Computed values

Ca₃Mg₂In₉ [Immm, no. 71] by r2SCAN meta-GGA -> nearest neighbours (In–In) 2.86 Å, nearest neighbours (Mg–In) 2.95 Å, nearest neighbours (Ca–In) 3.39 Å
BaMg₂In₄Ga [R-3m, no. 166] by r2SCAN meta-GGA -> nearest neighbours (In–Ga) 2.78 Å, nearest neighbours (Mg–In) 3.04 Å, nearest neighbours (Ba–In) 3.62 Å
C₁₄H₁₁NO [P-1, no. 2] by r²SCAN+rVV10 -> nearest neighbours (H–N) 1.03 Å, nearest neighbours (C–H) 1.08 Å, nearest neighbours (C–O) 1.24 Å, nearest neighbours (C–C) 1.38 Å
Ba₂IrPtN [P4/mmm, no. 123] by r²SCAN+rVV10 -> nearest neighbours (Ir–N) 1.86 Å, nearest neighbours (Ba–N) 2.84 Å, nearest neighbours (Ba–Pt) 3.40 Å
K2In2Sb2O [C2/m] by r²SCAN+rVV10 -> nearest neighbours (In–O) 2.09 Å, nearest neighbours (In–Sb) 2.85 Å, nearest neighbours (K–O) 2.97 Å
LuCrPoO6 [P-31c] by r2SCAN meta-GGA -> nearest neighbours (Cr–O) 1.95 Å, nearest neighbours (Po–O) 2.09 Å, nearest neighbours (Lu–O) 2.25 Å
K₂SnSb₂Se₆ [P-3, no. 147] by r²SCAN+rVV10 -> nearest neighbours (Sb–Se) 2.60 Å, nearest neighbours (Sn–Se) 2.71 Å, nearest neighbours (K–Se) 3.35 Å
C₃H₁₆N₂O₈P₂ [C2/c, no. 15] by r²SCAN+rVV10 -> nearest neighbours (H–O) 1.01 Å, nearest neighbours (H–N) 1.03 Å, nearest neighbours (C–H) 1.09 Å, nearest neighbours (P–O) 1.50 Å
Ag₄Zn₅Al₂ [P2/m, no. 10] by r2SCAN meta-GGA -> nearest neighbours (Ag–Zn) 2.67 Å, nearest neighbours (Zn–Al) 2.69 Å
K₂MoOCl₅ [I4mm, no. 107] by r²SCAN+U+rVV10 -> nearest neighbours (Mo–O) 1.68 Å, nearest neighbours (Mo–Cl) 2.41 Å, nearest neighbours (K–Cl) 3.35 Å
Y₅Al₂Sb₂ [Cmce, no. 64] by r²SCAN+rVV10 -> nearest neighbours (Al–Al) 2.72 Å, nearest neighbours (Y–Al) 3.11 Å, nearest neighbours (Y–Sb) 3.15 Å
KCuHfSeS₂ [Cmcm, no. 63] by r2SCAN meta-GGA -> nearest neighbours (Cu–S) 2.27 Å, nearest neighbours (Cu–Se) 2.43 Å, nearest neighbours (Hf–S) 2.57 Å, nearest neighbours (K–Se) 3.26 Å
Ca₂Fe₂CP₂ [C2/m, no. 12] by r2SCAN meta-GGA -> nearest neighbours (Fe–C) 1.78 Å, nearest neighbours (Fe–P) 2.24 Å, nearest neighbours (Ca–C) 2.60 Å
Pt5Al2Ge [Pbam] by r2SCAN meta-GGA -> nearest neighbours (Pt–Ge) 2.49 Å, nearest neighbours (Pt–Al) 2.56 Å
C₂₀H₄₀CoN₄O₁₂ [P-1, no. 2] by r²SCAN+rVV10 -> nearest neighbours (H–O) 0.97 Å, nearest neighbours (H–C) 1.08 Å, nearest neighbours (C–O) 1.24 Å, nearest neighbours (N–C) 1.33 Å, nearest neighbours (C–C) 1.38 Å, nearest neighbours (Co–O) 2.04 Å
Ca₄Mg₄Ru₃H₂₂ [P-43m, no. 215] by r2SCAN meta-GGA -> nearest neighbours (Ru–H) 1.68 Å, nearest neighbours (Mg–H) 1.87 Å, nearest neighbours (Ca–H) 2.38 Å
La₅Pd₂Sn [I4/mcm, no. 140] by r2SCAN meta-GGA -> nearest neighbours (La–Pd) 3.13 Å, nearest neighbours (La–Sn) 3.47 Å
C₁₈H₁₂O₄S₄ [P-1, no. 2] by r²SCAN+rVV10 -> nearest neighbours (C–H) 1.08 Å, nearest neighbours (C–O) 1.22 Å, nearest neighbours (C–C) 1.36 Å, nearest neighbours (C–S) 1.71 Å
Rb₂Tl₂HgBr₆ [C2/m, no. 12] by r²SCAN+rVV10 -> nearest neighbours (Hg–Br) 2.85 Å, nearest neighbours (Tl–Br) 3.22 Å, nearest neighbours (Rb–Br) 3.36 Å
SrPd2In [P63/mmc] by r2SCAN meta-GGA -> nearest neighbours (Pd–In) 2.72 Å, nearest neighbours (Sr–Pd) 3.11 Å
Sr₅Ca₂ [C2/c, no. 15] by r2SCAN meta-GGA -> nearest neighbours (Sr–Ca) 4.08 Å, nearest neighbours (Sr–Sr) 4.17 Å
Y₂Al₂Sn [Cmmm, no. 65] by r2SCAN meta-GGA -> nearest neighbours (Al–Al) 2.62 Å, nearest neighbours (Al–Sn) 2.97 Å, nearest neighbours (Y–Al) 3.09 Å
SrNi4B4 [P42/n] by r2SCAN meta-GGA -> nearest neighbours (B–B) 1.76 Å, nearest neighbours (Ni–B) 2.00 Å, nearest neighbours (Sr–B) 2.85 Å
CaNi₄Sn [F-43m, no. 216] by r2SCAN meta-GGA -> nearest neighbours (Ni–Ni) 2.44 Å, nearest neighbours (Ca–Ni) 2.89 Å, nearest neighbours (Ni–Sn) 2.89 Å